Calculated properties

Task: estimate the SG4 result for RuB (P-6m2) (+1% biaxial strain in the (10-10) plane).
Answer: density of states within about 0.2 eV of the Fermi energy 0.268 states/eV per atom, Fermi-surface average of v$_{F}$ 6.704 10⁵ m/s, energy relative to the unstrained structure 4.277 meV per atom and ⟨σ$_{∥}$⟩ (tension positive) 6.946 GPa

Q: What does GGA-PBEsol give for SrZrCu2 (P4/mmm)?
A: The calculated band-gap energy is 0.00 eV.